First-principles data

crystal, space group, system, theory, result
SiSn, C2/c, (001) plane strained biaxially by -0.5%, MACE-MPA-0 (machine-learned potential), "energy relative to the unstrained cell 0.322 meV/atom; mean in-plane stress, positive in tension -0.381 GPa"
MoVS4, P-6m2, -, DFT-PBE, density of states within about 0.2 eV of the Fermi level 0.278 states/eV per atom; spin polarisation near the Fermi level -39.55 %; largest spin moment on one atom 0.708 μB
SnPt2S6, -, two-dimensional crystal, DFT-r2SCAN, ionization potential 6.7 eV
Cd3In2SiO8, Cm, -1% biaxial strain in the (100) plane, DFT-PBE, theoretical band gap 0.5 eV